trigonal AlTaHfC (P-3m1, #164), ordering with P-3m1 symmetry, 0% of pairs unlike; DFT (r2SCAN); density of states within about 0.4 eV of the Fermi level: 0.303 states/eV per atom
V5B2Si T2 phase, +1.2% strain applied along the [100] axis; r²SCAN+rVV10; density of states within about 0.4 eV of the Fermi level: 0.435 states/eV per atom
hexagonal ordered Ta0.5Nb0.5N (P-6, #174); LAK (remark: doubtful); density of states within about 0.4 eV of the Fermi level: 0.108 states/eV per atom
Co6Ta7 mu phase; optB88-vdW; density of states within about 0.4 eV of the Fermi level: 1.011 states/eV per atom
cubic Pa3Sb4 (I-43d, #220), -1% strain applied along the [110] axis; DFT (PBEsol); density of states within about 0.4 eV of the Fermi level: 2.120 states/eV per atom; energy relative to the unstrained cell: 0.953 meV/atom; uniaxial stress, positive in tension: -1.230 GPa
trigonal Cu3Se2Te (P3m1, #156); RPBE; density of states within about 0.4 eV of the Fermi level: 0.352 states/eV per atom
monoclinic MoNbZrN3 (P2_1/m, #11); RPBE; density of states within about 0.4 eV of the Fermi level: 0.210 states/eV per atom
orthorhombic Al8CuNi6Pt (Pmmm, #47), -1.5% [001] uniaxial strain, lateral dimensions fixed; DFT-LDA; density of states within about 0.4 eV of the Fermi level: 0.336 states/eV per atom; energy relative to the unstrained cell: 1.831 meV/atom; uniaxial stress, positive in tension: -3.354 GPa
tetragonal Sn3HfSe8 (I-42m, #121); SCAN; density of states within about 0.4 eV of the Fermi level: 0.191 states/eV per atom
rhombohedral NbSi6C7 (R3m, #160); revPBE; density of states within about 0.4 eV of the Fermi level: 0.177 states/eV per atom
orthorhombic W2ThLaB8 (Amm2, #38), biaxially strained by +1.5% in the (001) plane, cell otherwise fixed; r²SCAN+D3(BJ)-ATM+SOC; density of states within about 0.4 eV of the Fermi level: 0.245 states/eV per atom; energy relative to the unstrained cell: 8.588 meV/atom; mean in-plane stress, positive in tension: 7.620 GPa
tetragonal Ni2TeO6 (P4_2/mnm, #136), constrained to the Cr2TeO6 lattice; DFT (PBE); density of states within about 0.4 eV of the Fermi level: 0.482 states/eV per atom
hexagonal Co6YGe6 (P6/mmm, #191); DFT (PBE); density of states within about 0.4 eV of the Fermi level: 0.738 states/eV per atom
hexagonal AlW3C2 (P6_3/mmc, #194), strained +3.38% in shear between [11-20] and [0001]; DFT (PBEsol); density of states within about 0.4 eV of the Fermi level: 0.644 states/eV per atom; energy relative to the unstrained cell: 4.389 meV/atom; shear stress: 3.239 GPa
orthorhombic CoWSi (Pnma, #62); DFT (PBEsol) (remark: doubtful: the average over energy may be far from the value at the Fermi level itself, and can even change the other way); density of states within about 0.4 eV of the Fermi level: 0.692 states/eV per atom
rhombohedral CoCsCl3 (R-3m, #166), constrained to the CsMnCl3 lattice; DFT (PBEsol) (remark: doubtful); density of states within about 0.4 eV of the Fermi level: 0.618 states/eV per atom; spin polarisation near the Fermi level: -89.33 %